Computed values

| formula | symmetry | system | method | remark | result |
|---|---|---|---|---|---|
| cubic HfN | Fm3̄m | randomly distributed substitutional Cl on N sites, c = 12.0/100 per lattice site, or 24% relative to N sites only | r2SCAN on PBEsol geometries | the lattice partly rebuilt itself on relaxing; a cell changed shape, which a film might not allow; not fully relaxed | density of states at the Fermi level 0.34 states/(eV atom) |
| WSi2 | I4/mmm | antisite disorder, long-range order parameter 0.50, where 1 is ordered and 0 random | PBEsol | the lattice partly rebuilt itself on relaxing; a cell changed shape, which a film might not allow | density of states at the Fermi level 0.36 states/(eV atom); energy above the perfect crystal 0.432 eV/atom |
| tetragonal Re₂Al | I4/mmm | antisite mixing between the sublattices, degree of long-range order η = 0.74, 1 for perfect order, 0 for a random alloy | LDA on PBEsol geometries | a cell changed shape, which a film might not allow | density of states at the Fermi level 0.49 states/(eV atom); energy above the perfect crystal 0.144 eV/atom |
| cubic RuAl | Pm3̄m | unsupported (100) film with a thickness of 0.75 nm, made, 5 atomic layers, Al-terminated on both sides, ordered O adlayer of 5.6 atoms/nm² on the top surface | PBEsol on rescaled r2SCAN geometries | - | density of states at the Fermi level (per atom of the conductor) 0.519 states/(eV atom) |
| cubic Ir | Fm3̄m | unsupported (100) film with a thickness of 2.31 nm, made, 12 ML thick | r2SCAN | - | density of states at the Fermi level 0.952 states/(eV atom) |
| Ru | P63/mmc | free-standing 1.07 nm thick (0001) film, 5 atomic layers, with 7.9 O atoms/nm² adsorbed in an ordered layer on the top face | r2SCAN | - | density of states at the Fermi level (per atom of the conductor) 0.896 states/(eV atom) |
| tetragonal TaP | I4₁md | unsupported nanowire of diameter 0.49 nm with its axis along [100], made, modeled as a periodic Ta₂P₂ cell of 4 atoms | r2SCAN | another spin state competes | density of states at the Fermi level (broadened, with the Fermi level inside its gap) 0.0264 states/(eV atom) |
| orthorhombic IrSi | Pnma | unsupported nanowire of diameter 0.95 nm with its axis along [100], made, modeled as a periodic Ir₁₄Si₁₄ cell of 28 atoms | PBEsol on rescaled r2SCAN geometries | - | density of states at the Fermi level 0.630 states/(eV atom) |
| cubic Al₃Sc | Pm3̄m | unsupported (110) film with a thickness of 0.72 nm, made, 5 atomic layers, Al-terminated on both sides, ordered H adlayer of 4.2 atoms/nm² on the top surface | PBEsol on rescaled r2SCAN geometries | - | density of states at the Fermi level (per atom of the conductor) 0.465 states/(eV atom) |
| amorphous Ta45Al30C25 | - | melt-quenched | r2SCAN on PBEsol geometries | some light atoms bonded to each other; a learned potential made the glass | density of states at the Fermi level 0.39 states/(eV atom) |
| tetragonal Mo₂N | I4₁/amd | unsupported nanowire of diameter 0.46 nm with its axis along [100], made, modeled as a periodic Mo₄N₂ cell of 6 atoms | RPBE on rescaled r2SCAN geometries | run without spin, though it may be magnetic | density of states at the Fermi level 1.07 states/(eV atom) |
| MoSi2 | I4/mmm | free-standing 1.78 nm thick (101) film, 18 atomic layers, both faces Si-terminated and cut 0.99 Å above the next Mo layer | PBEsol on rescaled r2SCAN geometries | - | density of states at the Fermi level 0.312 states/(eV atom) |